First-principles data

| formula | symmetry | case | method | remark | substitutional energy [eV] |
|---|---|---|---|---|---|
| MgZrAuAg | F-43m | Ta substituting for Zr, 1 in 8 | rMS-RPBEl | doubtful: it includes the strain energy of another functional's geometry | 1.7 |
| chalcopyrite AgAlSe2 | - | Zn_Ag center, 1 in 10 | DFT-HSE06 | doubtful: it includes the strain energy of another functional's geometry | 1.1 |